compound	space group	case	functional	remark	formation energy E_f [eV]
Mo2V2S5Te3	P3m1	point defect Va_Te (q = 0) (site 1 of 3), 36-atom supercell, elemental reference states	rVV10	-	1.43
Ta3W3Mo	R3m	neutral Ta vacancy (next to 2 Ta and 6 W), 28-atom cell, from the pure elements	HSE06	doubtful: it includes the strain energy of another functional's geometry	4.26
TiNbAlN	P-6m2	point defect Va_Al (q = 0) (next to 6 Al and 6 Nb), 32-atom supercell, elemental reference states	PBEsol	-	3.12
CoPdSi	P4/nmm	point defect Va_Pd (q = 0), 24-atom supercell, elemental reference states	r2SCAN	-	2.12
Mg2LaSi2	P4/mmm	point defect Si_i (q = 0), 40-atom supercell, elemental reference states	MACE-MPA-0 (machine-learned potential)	-	2.18
Ca2Pd3Ag	R-3m	neutral Pd vacancy, 24-atom cell, from the pure elements	vdW-DF3-opt2	doubtful: it includes the strain energy of another functional's geometry	1.86
In5GaP4Sb2	C222	neutral Sb-on-In antisite (site 1 of 3), 24-atom cell, from the pure elements	r²SCAN+D3(BJ)-ATM	-	2.08
LiBaSb	P63/mmc	point defect Va_Sb (q = 0), 24-atom supercell, elemental reference states	HSE06	doubtful: it includes the strain energy of another functional's geometry	4.27
Cu9ZnGa2	P4/mmm	point defect Zn_Ga (q = 0), 48-atom supercell, elemental reference states	r2SCAN	-	0.05
TiMn3	P3m1	point defect Va_Mn (q = 0) (site 4 of 5), supercell of 36 atoms, under manganese-rich conditions	PET-OMat-S (machine-learned potential)	-	2.05
GdFeSi	P4/nmm	neutral Fe interstitial, 24-atom cell, from the pure elements	PBEsol	-	1.74
La8As4PSe3	R-3m	neutral As vacancy (site 1 of 2), 32-atom cell, from the pure elements	r²SCAN+SOC	doubtful: it includes the strain energy of another functional's geometry	4.32
Pt5Ag7	Pm	neutral Pt-on-Ag antisite (site 3 of 7), 36-atom cell, Pt-rich	r2SCAN	-	0.10
PdAu2In	P4/mmm	point defect Va_In (q = 0), 32-atom supercell, elemental reference states	r²SCAN+SOC	-	1.08
Ca2RhPd3Ge4	P-4m2	point defect Rh_i (q = 0), 40-atom supercell, elemental reference states	PET-MAD-S 1.6 (machine-learned potential)	-	1.09
Ag5Ge2O6	P-31m	point defect Ge_Ag (q = 0) (10-fold site), 39-atom supercell, elemental reference states	MACE-MPA-0 (machine-learned potential)	-	-0.79
HfZrNb2N4	P-6m2	point defect Va_Hf (q = 0), 32-atom supercell, elemental reference states	r2SCAN	-	1.66
ScCuZnAl	F-43m	point defect Sc_Zn (q = 0), 32-atom supercell, elemental reference states	MS-B86bl	doubtful: it includes the strain energy of another functional's geometry	1.76
Rh2Cu5	P-1	point defect Va_Rh (q = 0), supercell of 28 atoms, under copper-rich conditions	HSE06	doubtful: it includes the strain energy of another functional's geometry	0.93
CdZnGeO4	Cm	point defect F_i (q = 0), 28-atom supercell, elemental reference states	LDA	doubtful: it includes the strain energy of another functional's geometry	-0.99
Ge9Si5	Cm	point defect Va_Si (q = 0) (site 4 of 5), supercell of 42 atoms, under silicon-rich conditions	MACE-MPA-0 (machine-learned potential)	-	2.33
ZrZn3	Pm-3m	neutral Zn-on-Zr antisite, 32-atom cell, Zr-rich	HSE06	doubtful: it includes the strain energy of another functional's geometry	1.97
Cd3ZnS2Se2	Amm2	point defect Va_Se (q = 0), 32-atom supercell, elemental reference states	HSE06	doubtful: it includes the strain energy of another functional's geometry	2.72
Gd3AlO6	Cmc21	point defect Va_Al (q = 0), 40-atom supercell, elemental reference states	MACE-MPA-0 (machine-learned potential)	-	9.58
Ga8Te4SeS3	Pm	point defect H_i (q = 0), 32-atom supercell, elemental reference states	LDA	doubtful: it includes the strain energy of another functional's geometry	1.00
Ag7Al	C2/m	neutral Ag vacancy (next to 12 Ag), 32-atom cell, Ag-rich	PBEsol	-	1.01
Cd5Zn3Se2Te6	R3m	point defect Se_i (q = 0), 48-atom supercell, elemental reference states	PET-OMat-S (machine-learned potential)	-	0.74
LaY4Al5	P4/mmm	point defect Va_Y (q = 0) (site 2 of 2), 40-atom supercell, elemental reference states	r²SCAN+SOC	doubtful: it includes the strain energy of another functional's geometry	1.98
Tl2HgSiTe4	I-42m	point defect H_i (q = 0), 32-atom supercell, elemental reference states	r²SCAN+rVV10	-	0.91
SiGe	R3	neutral Ge-on-Si antisite (next to 4 Ge), 32-atom cell, Ge-rich	GAM	doubtful: it includes the strain energy of another functional's geometry	0.59
In3PAs2	P3m1	point defect Va_In (q = 0) (site 3 of 6), 48-atom supercell, elemental reference states	r²SCAN+rVV10	doubtful: it includes the strain energy of another functional's geometry	3.79
Sr2LaNbN4	Pmn21	point defect Va_N (q = 0) (site 1 of 3), 32-atom supercell, elemental reference states	PBEsol	-	3.41